Within r2SCAN, a vacancy–F defect pair (Va_Si–F_O) in alpha-quartz SiO2 [P3221] (charge -2, C1 symmetry, atom: the defect's F, with 1 Si as neighbours) is found to have a largest eigenvalue of the on-site force-constant matrix (all other atoms held fixed) of 39.3 eV/Å², an intermediate principal value of the onsite force-constant tensor Φ_ii (all other atoms clamped) of 3.58 eV/Å² and a self-force constant along the softest principal axis with the rest of the lattice frozen of 3.41 eV/Å². Within r2SCAN, an Au dopant on a Zr site in monoclinic ZrO2 [P21/c] (energetically preferred configuration in each charge state) (remark: the supercell may bias an open shell's anisotropy; not checked against measurements) is found to have a gradient of formation energy against tensile biaxial strain, (001) plane, charge +2, p-type limit (E_F at VBM) of 87 meV/% and a strain derivative of the defect formation energy under uniaxial tension along [100], charge state +2, Fermi level at the VBM of 71 meV/%. Within HSE06 on r²SCAN geometries, an O atom (bonded to 2 Ga and 1 Zn; to 2 Ga and 2 Zn without the defect; 3.54 Å from the defect) at an O vacancy (charge +2; the missing O was bonded to 1 In and 2 Zn; nearest metals Zn at 2.6 Å, Zn at 2.7 Å, In at 3.1 Å, Zn at 3.5 Å and Ga at 3.6 Å) in amorphous InGaZnO4 (cooled at 270 K/ps) (remark: such values missed their lab check; a learned potential made the glass; includes a lasting rearrangement of the glass) is found to have a ¹⁷O quadrupolar coupling constant C_Q of 5.07 MHz. Within r²SCAN + spin-orbit coupling + Boltzmann transport with a constant mean free path, shandite Ni3Pb2S2 (after r2SCAN structural relaxation) (remark: the same calculation in r2SCAN missed its lab check) is found to have an ordinary Hall effect (OHE) coefficient in a weak a-axis magnetic field at 295 K (negative for electrons) of -5.44 ×10⁻¹⁰ m³/C, a normal Hall coefficient at 295 K in a weak magnetic field parallel to c (negative for n-type conduction) of -5.74 ×10⁻¹⁰ m³/C and an orientationally averaged weak-field ordinary Hall coefficient at 295 K of -5.54 ×10⁻¹⁰ m³/C. ZrO2, tetragonal, S.G. P42/nmc, cation sites 9.38% Y and 9.38% V (0 GPa, Zr26Y3V3O64 quasirandom supercell, single configuration) was studied in r2SCAN (remark: not checked against measurements), where its shortest edge length of the pseudo-cubic unit cell equals 5.107 Å, its intermediate pseudocubic lattice constant equals 5.131 Å and its length of the longest pseudocubic cell edge equals 5.225 Å. Within transition-state theory on r²SCAN+rVV10, a single Ir adatom on Mo(110), with half a layer of O in threefold hollows (2×1) (remark: this method missed its lab check on barriers; the adatom is metastable, as it's lower once it enters or rearranges the surface; the prefactor is assumed, and may be tenfold off) is found to have a single-path hopping rate in the second most favourable direction at 25 °C of 1.1e-16 s⁻¹, a single-path hopping rate in the second most favourable direction at 100 °C of 5.5e-11 s⁻¹, a single-path hopping rate in the second most favourable direction at 250 °C of 0.00016 s⁻¹ and a single-path hopping rate in the second most favourable direction at 400 °C of 0.64 s⁻¹. the decomposition of surface-bound C2H4 to 2 surface-bound CH2 fragments on the Ir(111) facet was studied in harmonic transition-state theory on r²SCAN+rVV10//rev-vdW-DF2 (remark: the same calculation in rev-vdW-DF2 missed its lab check on barriers), where its log10 k_fwd (s⁻¹) at 200 °C equals -1.7, its log10 k_fwd (s⁻¹) at 300 °C equals 0.9, its log10 k_fwd (s⁻¹) at 400 °C equals 2.8, its log10 of the reverse rate constant in s⁻¹ at 300 °C, per site at unit coverages equals 2.2 and its log10 of the reactive uptake coefficient per gas-surface collision at T = 300 °C equals -2.3. the intermediate in the aqueous cleavage of the Sn-O bond of Sn(OH)3-OSn(OH)3 (a cluster model of SnO2) by HF (4 further explicit waters, etchant at 1 mol/L, a path on which the metal first binds the new group; at this point: with the bond whole and a new group other than water on the metal) was studied in B3LYP-D4/C-PCM, where its Sn-O bond distance (bond to the leaving group) equals 2.131 Å, its length of the new Sn-F bond equals 2.018 Å and its angle θ between the newly formed bond and the bond to the leaving group (LG) equals 89 °. Within PBEsol, tetragonal (P42/nmc) HfO2 with La on 12.5% of the cation sites and compensating vacancies on 3.12% of the O sites (clamped to the polar phase's (111) plane at +2% biaxial strain, in its own lowest orientation, one quasi-random Hf28La4O62 cell) (remark: not checked against measurements; the tetragonal cell is distorted, and is tetragonal only on average) is found to have a shortest edge length of the pseudo-cubic unit cell of 5.162 Å, an intermediate pseudocubic lattice constant of 5.163 Å and a length of the longest pseudocubic cell edge of 5.217 Å. Within HSE06, a substitutional Zn impurity in Si (charge -1, spin 1/2, about Cs symmetry, nucleus: Si with 4 Si at 2.36 Å, 5.94 Å from the atom with the most spin, mean of 2 alike) is found to have a ∫(ρ↑ − ρ↓) dV over the atom's Voronoi cell of 0.030 electrons, a s contribution to the site's PAW-sphere spin magnetisation of 0.002 electrons, a p-orbital spin population in the atom's PAW sphere of 0.012 electrons and a d-orbital spin population in the atom's PAW sphere of 0.001 electrons. gaseous CH2FI⁺ (doublet, cation of: fluoroiodomethane) was studied in ωB97X-D3(BJ), where its angle subtended at C by H and I equals 103 °. Within r²SCAN+rVV10, an unsupported 2-cation-layer (100) slab cleaved from ferroelectric o-HfO2 (Pca21) (bulk P ∥ c, clean slab) (remark: not checked against measurements; the film left that phase as it relaxed, and what it became depends on the search) is found to have a slab energy in excess of the bulk crystal divided by the total area of both surfaces of 1.733 J/m2, a relative energy with the bulk monoclinic (P21/c) phase set to zero of 1411.3 meV per cation and a magnitude of the vacuum-level offset between the two faces of 0.00 eV. an isolated pair of neutral H and W atoms (lowest electronic state found) was studied in scalar-relativistic r²SCAN, where its HOMO level at 0.07 Å separation equals -4.77 eV, its HOMO level at 0.1 Å separation equals -4.79 eV, its HOMO level at 0.125 Å separation equals -4.78 eV, its HOMO level at 0.15 Å separation equals -4.75 eV, its HOMO level at 0.2 Å separation equals -4.73 eV and its HOMO level at 0.25 Å separation equals -4.71 eV. gaseous Ru(allyl)2 (name: bis(allyl)ruthenium) was studied in ωB97M-V//ωB97X-D3(BJ) (remark: a ground state's spin is unsure), where its E_el(S = 1) − E_el(S = 0) equals 0.09 eV. Within r²SCAN+rVV10, polar orthorhombic (Pca21) Hf0.5Zr0.5O2 with La on 6.25% of the cation sites and compensating vacancies on 1.56% of the O sites ((111) film at 0% biaxial strain, one quasi-random Hf15Zr15La2O63 cell, single domain, axis 1 the long one and 3 along the polarization as counted from fluorite) (remark: not checked against measurements) is found to have an e33 of -1.48 C m⁻², an e31 of -1.58 C m⁻², an e32 of -1.71 C m⁻², an e15 of -0.29 C m⁻² and an e24 of 0.63 C m⁻². the H3PO4-aided aqueous reaction of water with the SiO2 model cluster Si(OH)2F-OSi(OH)3 that breaks the Si–O bond (1 M etchant, 3 more waters treated explicitly, associative channel) was studied in LC-ωPBE-D3(BJ)/SMD//B3LYP-D4 (remark: this method missed its lab check), where its G(reactant complex) − G(separated reactants) at 25 °C equals 18.9 kJ mol⁻¹, its Gibbs free energy of the first transition state (Si-O bond formation) relative to the separated reactants at 25 °C equals 47.5 kJ mol⁻¹, its relative Gibbs energy of intermediate 1 (adduct, 25 °C, separated reactants = 0) equals 36.6 kJ mol⁻¹, its Gibbs free energy change from the separated reactants to the second intermediate, an adduct, at 25 °C equals 48.0 kJ mol⁻¹ and its Gibbs free energy of the product complex relative to the separated reactants at 25 °C equals 21.9 kJ mol⁻¹.